At the r2SCAN ΔSCF on r2SCAN+rVV10 geometries level, an F atom (in ClF2; bonded to Cl, and to Hf of the surface) of reacted ClF3 (split into ClF2 (on Hf and O) and F (on Hf)) on hydroxylated (001) surface of monoclinic HfO2 with 7.6 bridging OH groups per nm² (coverage 0.95 per nm²) (remark: not checked against measurements; other products may be lower) shows a F 1s binding energy shift with respect to the mean F bonded to Cl in the free ClF3 molecule (3 atoms) of -3.00 eV, an initial-state contribution to the F 1s XPS shift relative to F bonded to Cl in the isolated ClF3 molecule, averaged over 3 such atoms of -1.20 eV and a fluorine 1s shift, final-state (screening) part, relative to F bonded to Cl in gaseous ClF3, averaged over 3 such atoms of -1.80 eV.
At the PBEsol level, a C(i) center in corundum (Al2O3) (in the lowest form on its migration path) (remark: depends on the cell's size; a rival form or path lies close; not checked against measurements) shows a relaxation volume in charge state +4 with the Fermi level at the valence band maximum of 13.2 Å³ and a V_rel (q = +4, EF = CBM) of 46.0 Å³.